DFT results

Task: estimate the r2SCAN+SOC result for the (10-10) surface plane of CuGe2Pt3Sc3 in P-62m, No. 189 (film thickness 17.0 Å).
Answer: work function 3.94 eV